Calculated properties

SCAN gives Al<sub>4</sub>HgAs<sub>4</sub>Se (R3m) (remark: doubtful: it includes the strain energy of another functional's geometry) a formation energy per atom of -0.53 eV per atom.
PET-OMat-S (machine-learned potential) predicts that the manganese tin germanide Mn<sub>16</sub>SnGe (C2/m) has a formation energy per atom of 0.02 eV per atom.
DFT (r2SCAN) gives the tantalum niobium nickel silicide TaNb<sub>3</sub>Ni<sub>2</sub>Si<sub>4</sub> (Cm) a formation energy per atom of -0.75 eV per atom.
DFT (PBEsol) predicts that La3SnN2 (I4/mmm) has a formation energy per atom of -1.16 eV per atom.